Computed values

missing O atom with S added, near the boundary of amorphous SiO2 on amorphous InGaZnO4 (model 2), within non-crystalline InGaZnO4, 1.3 Å from interface no. 2 by r2SCAN (remark: one site in one model; a lower structure may be missing; includes a wider rearrangement of the stack; an unsure charge correction; its depth differs with its charge; not checked against measurements) => detachment energy of sulfur as a free atom when the Fermi level lies at the valence band edge of amorphous InGaZnO4 4.62 eV, detachment energy of sulfur as a free atom when the Fermi level lies at midgap of amorphous InGaZnO4 3.11 eV
V_O + S near the interface of a-Al2O3 on a-InGaZnO4, within non-crystalline Al2O3, 0.6 Å from interface no. 1 by HSE06 (remark: one site in one model; a lower structure may be missing; includes a wider rearrangement of the stack; not checked against measurements) => S binding energy at fixed charge state q = +2 (free-atom reference, positive = bound) 0.90 eV